Computed values

HSE run on CrPt5 (space group P4/mmm), (110) surface, 3.8 Å film finished: density of states within about 0.2 eV of the Fermi level = 0.453 states/eV per atom, spin polarisation near the Fermi level = 24.06 %, largest spin moment on one atom = 3.266 μB